Simulation summary

Within HSE06, ordered Si0.5Sn0.25Ge0.25 (Cc) is found to have a crystallographic density Dx of 4.292 g/cm^3, a ⟨dNN⟩ of 2.434 angstrom, a cell parameter a of 8.173 angstrom, a lattice constant b of 8.174 angstrom, a c-axis length of 7.027 angstrom and a conventional unit-cell parameter β of 125.3 °. Within r2SCAN, Y2InSc3O6 (C2/m) is found to have a crystallographic density Dx of 4.463 g/cm^3, a ⟨dNN⟩ of 2.086 angstrom, a cell parameter a of 6.063 angstrom, a lattice constant b of 10.49 angstrom, a c-axis length of 6.448 angstrom and a conventional unit-cell parameter β of 108.3 °. Within r2SCAN, Be2Al2Si2P3N3 (P1) is found to have a crystallographic density Dx of 2.874 g/cm^3, a ⟨dNN⟩ of 1.892 angstrom, a cell parameter a of 5.672 angstrom, a lattice constant b of 5.787 angstrom, a c-axis length of 6.197 angstrom and a N–neighbour distance averaged over the 4 closest atoms of 1.879 angstrom. AsNbO4 (I4_1/a) was studied in r2SCAN, where its crystallographic density Dx equals 5.720 g/cm^3, its ⟨dNN⟩ equals 1.939 angstrom, its cell parameter a equals 5.028 angstrom, its c-axis length equals 10.65 angstrom and its mean distance d_avg of the 8 nearest atoms from the As site equals 2.262 angstrom. Within r2SCAN, CaYIr2Rh2 (Imm2) is found to have a crystallographic density Dx of 11.27 g/cm^3, a ⟨dNN⟩ of 2.790 angstrom, a cell parameter a of 5.249 angstrom, a lattice constant b of 5.335 angstrom, a c-axis length of 7.572 angstrom and an Ir–neighbour distance averaged over the 6 closest atoms of 2.649 angstrom. Within r2SCAN, InScTi2Ag2 (I4mm) is found to have a crystallographic density Dx of 6.917 g/cm^3, a ⟨dNN⟩ of 2.916 angstrom, a cell parameter a of 4.358 angstrom, a c-axis length of 23.83 angstrom, a Sc–neighbour distance averaged over the 8 closest atoms of 2.955 angstrom and a Ti–neighbour distance averaged over the 8 closest atoms of 2.946 angstrom. Within r2SCAN, In4Al3P2Sb5 (R3m) is found to have a crystallographic density Dx of 4.803 g/cm^3, a ⟨dNN⟩ of 2.631 angstrom, a cell parameter a of 4.382 angstrom, a c-axis length of 75.53 angstrom and a mean distance d_avg of the 4 nearest atoms from the P site of 2.584 angstrom. SrOsIrSe6 (P312) was studied in PBEsol, where its crystallographic density Dx equals 7.546 g/cm^3, its ⟨dNN⟩ equals 2.531 angstrom, its cell parameter a equals 6.792 angstrom, its c-axis length equals 5.200 angstrom and its mean distance d_avg of the 6 nearest atoms from the Os site equals 2.475 angstrom. Pt3Au2 (P-3m1) was studied in r2SCAN, where its crystallographic density Dx equals 20.16 g/cm^3, its ⟨dNN⟩ equals 2.800 angstrom, its cell parameter a equals 2.800 angstrom, its c-axis length equals 11.88 angstrom and its mean distance d_avg of the 12 nearest atoms from the Au site equals 2.841 angstrom. Within r2SCAN, ZrAuIn (F-43m) is found to have a crystallographic density Dx of 9.895 g/cm^3, a ⟨dNN⟩ of 2.801 angstrom, a cell parameter a of 6.468 angstrom and a mean distance d_avg of the 4 nearest atoms from the Zr site of 2.801 angstrom. MgBeSe2 (Pmc2_1) was studied in r2SCAN, where its crystallographic density Dx equals 3.700 g/cm^3, its ⟨dNN⟩ equals 2.328 angstrom, its Mg–neighbour distance averaged over the 4 closest atoms equals 2.551 angstrom and its Be–neighbour distance averaged over the 4 closest atoms equals 2.276 angstrom. Within HSE06, NaAgPtCl6 (P312) is found to have a crystallographic density Dx of 3.790 g/cm^3, a ⟨dNN⟩ of 2.442 angstrom, a cell parameter a of 6.703 angstrom, a c-axis length of 6.065 angstrom and a mean first-shell distance at the Cl site of 2.323 angstrom. Within HSE06, KCdTlCl6 (P312) is found to have a crystallographic density Dx of 3.378 g/cm^3, a ⟨dNN⟩ of 2.674 angstrom, a cell parameter a of 6.814 angstrom, a c-axis length of 6.951 angstrom and a mean distance d_avg of the 6 nearest atoms from the K site of 3.207 angstrom. Within PBEsol, SrRh2GeP (I4mm) is found to have a crystallographic density Dx of 7.492 g/cm^3, a ⟨dNN⟩ of 2.537 angstrom, a cell parameter a of 4.058 angstrom, a c-axis length of 10.69 angstrom and a mean distance d_avg of the 20 nearest atoms from the Sr site of 3.418 angstrom. Within r2SCAN, L12 AlCu3 is found to have a crystallographic density Dx of 7.476 g/cm^3, a ⟨dNN⟩ of 2.576 angstrom, a cell parameter a of 3.643 angstrom and a mean distance d_avg of the 12 nearest atoms from the Al site of 2.576 angstrom. CaGaIn5 (P4/mmm) was studied in r2SCAN, where its crystallographic density Dx equals 6.306 g/cm^3, its ⟨dNN⟩ equals 3.017 angstrom, its cell parameter a equals 4.812 angstrom, its c-axis length equals 7.777 angstrom and its mean distance d_avg of the 8 nearest atoms from the Ga site equals 2.901 angstrom.